| compound | symmetry | system | method | remark | result |
|---|---|---|---|---|---|
| ZrHfSi2O8 | No. 119 | -1.5% biaxial strain parallel to (001) | HSE06@PBE | - | calculated band gap 7.1 eV |
| TiS2 | - | sheet | DFT-LDA | without LO-TO splitting | ω_max(Γ) 384 cm⁻¹ |